crystal & space group & method & result \\
\hline
Rb2SnH4 & P21/m, No. 11 & r2SCAN & ΔHf -0.2 eV per atom \\
La2Ni3ZnSi4 & P-4m2, No. 115 & r2SCAN & imaginary part of the interband dielectric function at 0.5 eV 47; imaginary part of the interband dielectric function at 0.75 eV 30; imaginary part of the interband dielectric function at 1 eV 28; imaginary part of the interband dielectric function at 1.25 eV 17; imaginary part of the interband dielectric function at 1.5 eV 14; imaginary part of the interband dielectric function at 2 eV 14 \\
Sr2AuZn2 & Amm2, No. 38 & r2SCAN & DOS at EF 0.68 per eV per atom \\
MgHfZn3 & Cmcm, No. 63 & r2SCAN & Vzz(Mg) -0.34 ×10²¹ V/m²; electric field gradient asymmetry η at the magnesium nucleus 0.51; magnitude of the Mg quadrupole coupling constant 1.63 MHz; highest nuclear quadrupole resonance frequency of magnesium 0.466 MHz; Vzz(Hf) -30.2 ×10²¹ V/m²; electric field gradient asymmetry η at the hafnium nucleus 0.10 \\
La2Ce2H9 & I4/mmm, No. 139 & r2SCAN & La 5d partial density of states at the Fermi level per eV per La atom 0.53; La 4f partial density of states at the Fermi level per eV per La atom 0.055; Ce 5d partial density of states at the Fermi level per eV per Ce atom 0.52; Ce 4f partial density of states at the Fermi level per eV per Ce atom 0.21; H 1s partial density of states at the Fermi level per eV per H atom 0.005 \\
LaRh2GaSi & I4mm, No. 107 & r2SCAN & ρλ along the worst axis 22.3 ×10⁻¹⁶ Ω m² \\
ordered Mg2.5Zn0.5Ag2 & P4/mmm, No. 123 & r2SCAN & R at λ = 450 nm 83 %; R at λ = 550 nm 81 %; R at λ = 633 nm 79 %; R at λ = 650 nm 81 % \\
Sr6Bi3P & P21/c & r2SCAN+rVV10 & mean atomic volume 40 Å³ per atom \\
La3AuZn2 & P4/mmm, No. 123 & r2SCAN & electron occupation of the 5d subshell per lanthanum atom 2.5; centroid of the occupied La 5d PDOS (EF = 0) -1.78 eV; electron occupation of the 4f subshell per lanthanum atom 0.2; centroid of the occupied La 4f PDOS (EF = 0) -1.30 eV; electron occupation of the 5d subshell per gold atom 9.6; centroid of the occupied Au 5d PDOS (EF = 0) -4.92 eV \\
CuNiCoF6 & C2/c, No. 15 & r2SCAN+U & bulk modulus B 97 GPa \\
C11H16ClNO2 & P-1, No. 2 & r2SCAN+rVV10 & calculated smallest direct gap 3.52 eV \\
LaZn3As3 & Ama2, No. 40 & r2SCAN & shortest Zn–As distance 2.40 angstrom; shortest La–As distance 3.03 angstrom \\
1212-type TlSr2YCu2O7 & - & r2SCAN shifted to the HSE06 gap & RI (long-wavelength limit) 2.34; optical dielectric constant 5.47; real refractive index (589 nm) 2.54; zero-frequency electronic birefringence Δn(0) 0.103; double refraction for 589 nm light 0.223; direct absorption onset at α = 1 μm⁻¹ 3.02 eV \\
CsRb3Ag2Sb2 & Pm & r2SCAN+rVV10 & C11 27.9 GPa; C12 10.2 GPa; C13 18.6 GPa; C22 26.7 GPa; C23 14.9 GPa; C33 24.2 GPa \\
Cs5AmO6 & C2/m, No. 12 & r2SCAN & magnitude of ms(Am) with SOC 0.23 μ_B; net spin magnetic moment including spin–orbit interaction 0.38 μB per formula unit \\
Sr2CaInO & P4/mmm & r2SCAN+rVV10 & Bader volume averaged over Sr sites 20.7 Å^3; Bader volume averaged over Ca sites 15.9 Å^3; Bader volume averaged over In sites 56.1 Å^3; Bader volume averaged over O sites 17.2 Å^3 \\